## polar orthorhombic ZrO2 (space group 29) with cation-site Sr at 3.12% and compensating O vacancies on 1.56% of the O sublattice, (111) film, +2% biaxial strain, Zr31SrO63 SQS cell, homogeneous polarization switching via Pbcm with O crossing the cation planes
PBEsol results
remark: not checked against measurements
switching barrier: 139.8 meV per formula unit
energy of the reversed state relative to the start, with the dopants left in place: -0.7 meV per formula unit
spontaneous polarization (half the charge switched along c): 68.6 μC/cm²

## aqueous Si(OH)2F-OSiH3 + HF reaction (Si–O cleavage, SiO2 cluster model), no further explicit waters, etchant at 1 mol/L, associative path
DLPNO-CCSD(T)/CBS//B3LYP-D4 plus ωB97M-V/SMD solvation results
remark: this method missed its lab check; the change with temperature is unreliable
log10 of the Eyring rate per bond in s⁻¹ (80 °C, 1 mol/L of etchant): -3.6

## dissociation step *Ti(NH2)F3 → *TiF3 + *NH2 on the (100) facet of TiN terminated by both N and Ti
rev-vdW-DF2 results
Ti-N distance in the transition state (breaking bond): 4.31 Å
magnitude of the transition state's imaginary frequency (rigid slab): 78 cm-1
net Bader charge on the adsorbate in the transition state: -0.93 e
zero-point correction to the forward barrier: -0.06 eV

## (012) twin boundary in the monoclinic phase of ZrO2
HSE06 results
remark: not checked against measurements; a lower structure may exist; may depend on the cell's size
work of separation: 1.72 J/m²

## TiAl in P4/mmm, interstitial H, under 1 bar of H2, if no compound forms
r2SCAN+rVV10 on rescaled r2SCAN geometries results
remark: not checked against measurements; run without spin, though r2SCAN would give the crystal moments; beyond the dilute limit, so only a formal value
log10 of the solubility in H atoms per host atom (100 °C): -1.4

## TiI4 adsorbed on a β-Si3N4(0001) surface terminated with 6.0 NH2 nm⁻² and 6.0 NH nm⁻², non-dissociative adsorption, θ = 0.67 nm⁻²
HSE06-D3//r2SCAN+rVV10 results
remark: not checked against measurements; a bond of the surface opens
adsorption energy (negative if bound): -1.40 eV

## amorphous SiO2 with a methylated surface, used as a model of SiOCH, having 2.8 Si-CH3 and 1.4 OH per square nanometer, reaction Ru(acac)2(CO)2 → Ru(acac)2(CO)* + CO (Ru(acac)2(CO)2 = bis(acetylacetonato)dicarbonylruthenium), 1.45 nm² surface unit cell
ωB97M-V//r2SCAN+rVV10 results
remark: not checked against measurements; one patch of a glass that a learned potential made; the slab may have a lower form
reaction energy (from the separated reactants to the adsorbed products): -0.21 eV
reaction energy (from the separated reactants to the separated products): 0.04 eV
desorption energy of the gaseous product: 0.26 eV

## CH3CHOH* dissociation to CH2CHOH* + H* at the (110) surface of tungsten
optB88-vdW//rev-vdW-DF2 results
remark: not checked against measurements
reaction energy (each species adsorbed separately): -0.55 eV